Simulation summary

FeNiB2 (space group Amm2), +0.5% biaxial strain in the (001) plane by PBEsol → longest Fe bond length in the first coordination shell 2.137 Å, out-of-plane strain normal to (001) -0.369 %